Calculated properties

the gas-phase dissociative electron attachment e⁻ + ZrCl2(OMe)2 → ZrCl2(OMe)⁻ + OCH3 | CCSD(T)//ωB97X-D3(BJ) (remark: not checked against measurements) | 0 K thermochemical threshold energy 4.02 eV
gas-phase dissociative ionization e⁻ + Te(SMe)2 → Te(SMe) + SMe⁺ (rearranged) + 2 e⁻ | r2SCAN-D4//ωB97X-D3(BJ) (remark: not checked against measurements) | 0 K thermochemical threshold energy 10.01 eV
gas-phase dissociative electron attachment e⁻ + MgCp(NEt2) → Mg(NEt2)⁻ + Cp | ωB97M-V//ωB97X-D3(BJ) (remark: not checked against measurements) | 0 K thermochemical threshold energy 2.60 eV
gas-phase dissociative ionization e⁻ + MgCp(tBu) → Mg(tBu)⁺ + Cp + 2 e⁻ | B2GP-PLYP-D3(BJ)//ωB97X-D3(BJ) (remark: not checked against measurements) | 0 K thermochemical threshold energy 9.73 eV
the gas-phase dissociative ionization e⁻ + Co(CO)(NO)(PMe3) → Co(CO)(PMe3) + NO⁺ + 2 e⁻ | B2GP-PLYP-D3(BJ)//ωB97X-D3(BJ) (remark: not checked against measurements; spin-contaminated; an electronic state is unsure) | 0 K thermochemical threshold energy 11.73 eV
the gas-phase ion-pair formation e⁻ + SeMe(NEt2) → SeMe⁻ + NEt2⁺ (rearranged) + e⁻ | CCSD(T)//ωB97X-D3(BJ) (remark: not checked against measurements) | 0 K thermochemical threshold energy 5.46 eV
gas-phase dissociative ionization e⁻ + As(NEtMe)2(OH) → As(NEtMe)2⁺ + OH + 2 e⁻ | r2SCAN-D4//ωB97X-D3(BJ) (remark: not checked against measurements) | 0 K thermochemical threshold energy 9.17 eV
the gas-phase dissociative electron attachment e⁻ + W(vtms)(CO)4 → W(CO)4⁻ + SiMe3(vinyl), vtms: vinyltrimethylsilane | B2GP-PLYP-D3(BJ)//ωB97X-D3(BJ) (remark: not checked against measurements) | 0 K thermochemical threshold energy 0.26 eV
gas-phase dissociative electron attachment e⁻ + Hnacnac → CH3NC(CH3)CHC(CH3)NH + CH3⁻, parent molecule: N,N'-dimethyl-2,4-pentanediimine (enamine) | CCSD(T)//ωB97X-D3(BJ) (remark: not checked against measurements) | 0 K thermochemical threshold energy 3.02 eV
the gas-phase dissociative ionization e⁻ + Ru(vtms)(CO)4 → Ru(CO)4 + SiMe3(vinyl)⁺ + 2 e⁻, vtms: vinyltrimethylsilane | B2GP-PLYP-D3(BJ)//ωB97X-D3(BJ) (remark: not checked against measurements) | 0 K thermochemical threshold energy 10.53 eV
the gas-phase dissociative ionization e⁻ + RhCl(CO)3 → RhCl(CO)2⁺ + CO + 2 e⁻ | CCSD(T)//ωB97X-D3(BJ) (remark: not checked against measurements) | 0 K thermochemical threshold energy 10.75 eV
the gas-phase dissociative electron attachment e⁻ + PdF(hfac) → PdF + hfac⁻, hfac: hexafluoroacetylacetonato | ωB97M-V//ωB97X-D3(BJ) (remark: not checked against measurements) | 0 K thermochemical threshold energy -1.37 eV
gas-phase dissociative electron attachment e⁻ + GaCpCl2 → GaCl2⁻ + Cp | CCSD(T)//ωB97X-D3(BJ) (remark: not checked against measurements) | 0 K thermochemical threshold energy -0.37 eV
the gas-phase dissociative electron attachment e⁻ + ZnMe2(OMe2) → ZnMe(OMe2) + CH3⁻ | CCSD(T)//ωB97X-D3(BJ) (remark: not checked against measurements) | 0 K thermochemical threshold energy 3.22 eV
gas-phase dissociative electron attachment e⁻ + C2F5CH=CH2 → C2F5⁻ + C2H3, parent molecule: 3,3,4,4,4-pentafluoro-1-butene | CCSD(T)//ωB97X-D3(BJ) (remark: not checked against measurements) | 0 K thermochemical threshold energy 2.66 eV
the gas-phase ion-pair formation e⁻ + Pd(OH)(Me-amd) → Pd(Me-amd)⁺ + OH⁻ + e⁻, Me-amd: N,N'-dimethylacetamidinato | B2GP-PLYP-D3(BJ)//ωB97X-D3(BJ) (remark: not checked against measurements) | 0 K thermochemical threshold energy 7.69 eV
gas-phase dissociative ionization e⁻ + Pt(CO)2(NMe3) → Pt(CO)2 + NMe3⁺ + 2 e⁻ | PBE0-D3(BJ)//ωB97X-D3(BJ) (remark: not checked against measurements) | 0 K thermochemical threshold energy 8.21 eV
gas-phase ion-pair formation e⁻ + GeH(NMe2)2 → GeH(NMe2)⁻ + NMe2⁺ (rearranged) + e⁻ | B2GP-PLYP-D3(BJ)//ωB97X-D3(BJ) (remark: not checked against measurements) | 0 K thermochemical threshold energy 6.84 eV
the gas-phase dissociative electron attachment e⁻ + SiCl(NMe2)2 → Si(NMe2)2 + Cl⁻ | CCSD(T)//ωB97X-D3(BJ) (remark: not checked against measurements) | 0 K thermochemical threshold energy -0.69 eV
the gas-phase ion-pair formation e⁻ + Pt(OH)(hfac) → Pt(OH)⁺ + hfac⁻ + e⁻, hfac: hexafluoroacetylacetonato | ωB97M-V//ωB97X-D3(BJ) (remark: not checked against measurements) | 0 K thermochemical threshold energy 8.60 eV
the gas-phase dissociative ionization e⁻ + SbCl3(OMe2) → SbCl2(OMe2) + Cl⁺ + 2 e⁻ | B2GP-PLYP-D3(BJ)//ωB97X-D3(BJ) (remark: not checked against measurements) | 0 K thermochemical threshold energy 16.27 eV
gas-phase dissociative electron attachment e⁻ + InCl2(hmds) → InCl(hmds) + Cl⁻, hmds: bis(trimethylsilyl)amido | PBE0-D3(BJ)//ωB97X-D3(BJ) (remark: not checked against measurements) | 0 K thermochemical threshold energy 0.31 eV
gas-phase dissociative electron attachment e⁻ + As(NEtMe)2(OH) → As(NEtMe)(OH)⁻ + NEtMe | ωB97M-V//ωB97X-D3(BJ) (remark: not checked against measurements) | 0 K thermochemical threshold energy 1.67 eV
gas-phase dissociative attachment (e + TaCl4(OH) → OH⁻ + TaCl4) | CCSD(T)//ωB97X-D3(BJ) (remark: not checked against measurements) | 0 K thermochemical threshold energy 2.60 eV